Simulation summary

Calculations on the reaction HfCl4 → HfCl3* + Cl* at a full inhibitor layer of CF3C2H4SH (bound by CF3C2H4SH + OH* → C3H4SF3* + H2O; 3.3 per nm²) on amorphous HfO₂ film surface with an areal OH density of 6.7/nm² (1.19 nm² cell) with HSE06-D3(BJ)//r2SCAN+rVV10 (remark: not checked against measurements; one patch of a glass that a learned potential made) yield a reaction energy with the products still adsorbed, referenced to the separated reactants of -0.84 eV.